Computed values

We ran r²SCAN on TiMoC$_{2}$ (space group P6$_{3}$/mmc) and found that its density is 6.87 g/cm^3, its energy relative to competing phases is 10 meV/atom, its cohesive energy is 7.00 eV/atom and its D(E$_{F}$) is 0.18 per eV per atom.

When Nb$_{4}$Co$_{3}$NiSn$_{4}$H (space group Cm) (NM calculation) is calculated with r²SCAN, the density is 8.46 g/cm^3 and the cohesive energy is 4.76 eV/atom.

We ran r²SCAN on Mg$_{3}$Se$_{2}$I$_{2}$ (space group R$\bar{3}$m) and found that its density is 4.31 g/cm^3, its energy relative to competing phases is 31 meV/atom and its cohesive energy is 3.15 eV/atom.

We ran r²SCAN+rVV10 on Ba$_{2}$CBi (space group I$\bar{4}$2d) and found that its density is 6.02 g/cm^3, its energy relative to competing phases is 62 meV/atom and its cohesive energy is 4.44 eV/atom.